clean Ge(001) 2×1, reaction SnH4(g) → SnH3* + H* (dissociative adsorption; SnH3 goes to the Ge atom and H to the Sn atom) at neighbouring atoms of two dimers in one row (bare Ge and bare Sn), 2.56 nm² slab cell | RPBE//r2SCAN+rVV10 (remark: not checked against measurements) | ΔE_ads before reaction (negative if bound) -0.01 eV | energy change on going from the separated reactants to the product 0.75 eV | E_rxn at the most stable site found (product vs. separated reactants) -0.63 eV
ferroelectric orthorhombic HfO2, defect pair of an Al substitutional on Hf and a N substitutional on O, charge +3, at a 3-fold site of O, C1 symmetry, local vibrational mode: the highest of 2 | HSE06 at r2SCAN's lattice (remark: its lab check passed, but had no case like this) | ν_harm 1243 cm⁻¹